Compound; Case; Theory; Remark; Result
amorphous InGaZnO4; "Ga atom (bonded to 4 O; 3.97 Å from the defect) at an O vacancy (charge +2; the missing O was bonded to 3 In and 1 Ga; nearest metals Ga at 2.1 Å, In at 2.3 Å, In at 2.4 Å, In at 2.5 Å and Zn at 3.1 Å)"; HSE06 on r2SCAN geometries; "such values missed their lab check; a learned potential made the glass; includes a lasting rearrangement of the glass"; quadrupole coupling C_Q of ⁷¹Ga 14.4 MHz
amorphous Ga2O3; "Ga atom (bonded to 4 O; 3.47 Å from the defect) at an O vacancy (charge 0; the missing O was bonded to 3 Ga; nearest metals Ga at 1.1 Å, Ga at 1.7 Å, Ga at 2.6 Å, Ga at 3.1 Å and Ga at 3.5 Å)"; r²SCAN; "such values missed their lab check; a learned potential made the glass"; "quadrupole coupling C_Q of ⁷¹Ga 23.3 MHz; field-gradient asymmetry η 0.78"